DFT results

* SiO2 (amorphous, dried, strained exposed Si, 1.4 free OH/nm²), reaction [C6H5N]H* + Hf(NMe2)4 → [C6H5N]Hf(NMe2)3* + HNMe2 (Hf(NMe2)4 = tetrakis(dimethylamido)hafnium) at a full inhibitor layer of aniline (bound by aniline → C6H6N* + H*; 1.4 per nm²), less one molecule per cell,, 1.45 nm² cell: r²SCAN+rVV10 (remark: one patch of a glass that a learned potential made; the slab has a lower form) Bader charge of the reacting Hf atom at the transition state 2.42 e
* bare W(110) slab, reaction C8H20NSi* + H2 → SiMe2(nBu)(NMe2) + H* at a full inhibitor layer of butyl(dimethylamino)dimethylsilane (bound by SiMe2(nBu)(NMe2) → SiC8H20N* + ½ H2; 2.0 per nm²), 1.48 nm² cell: r²SCAN+rVV10 (remark: this method missed its lab check on layers' densities and losses) E(adsorbed products) − E(separated reactants) -0.41 eV, reaction energy from the separated reactants to the separated products 0.45 eV, byproduct desorption energy, E_des 0.87 eV